GW (G0W0@PBE) run on ScAl4GaN6 [P3m1] finished: computed smallest direct gap = 4.473 eV
GW (G0W0@PBE) run on B2CSe [P3m1] finished: computed smallest direct gap = 4.189 eV
PBE+D3 run on Al3AsSb2 [P3m1], -3% biaxial strain in the (10-10) plane finished: computed smallest direct gap = 0.264 eV
HSE06@PBE run on ordered InTe0.75S0.25 [Cmmm], +0.8% biaxial strain in the (001) plane finished: computed smallest direct gap = 0.581 eV